Simulation summary

zinc-blende ZnS in F-43m, #216, complex formed by Ag on the Zn site and a S monovacancy (Ag_Zn–V_S), charge -1, atom: Ag with 3 Zn at 2.66 Å and 3 S at 2.75 Å, part of the defect
functional: r²SCAN ΔSCF
remark: such values missed their lab check, which had only other elements
ΔEB(Ag 3d) relative to Ag_Zn (q = -1): 1.29 eV
initial-state contribution to the Ag 3d core-level shift relative to substitutional Ag on the Zn site in charge state -1: 1.58 eV
final-state component of the Ag 3d CLS (vs. Ag_Zn with q = -1): -0.29 eV